In₄GaPAs₄ (No. 160), (112̄0) surface, film thickness 6.3 Å
functional: GGA-PBEsol
surface energy σ: 0.60 J/m^2

MgMn₄O₈ (No. 166), neutral Mg_Mn (site 2 of 2), 26-atom simulation cell
functional: GGA-PBEsol
remark: doubtful
DOS within ~0.4 eV of EF: 0.230 states/eV per atom
near-EF spin polarization: -96.33 %